Simulation summary

crystal & space group & method & result \\
\hline
Ti5NbC2N4 & Amm2 & MACE-MPA-0 (machine-learned potential) & GH 99.20 GPa; Hill Young's modulus EH 260.6 GPa; isotropic Poisson ratio (VRH) 0.314; longitudinal sound velocity vl (polycrystalline) 8.320 km s⁻¹; polycrystalline transverse sound velocity 4.336 km s⁻¹; Debye temperature (elastic) 653.2 K \\
BaTiS3 & R-3c & PET-OMat-S (machine-learned potential) & formation energy -1.61 eV/atom \\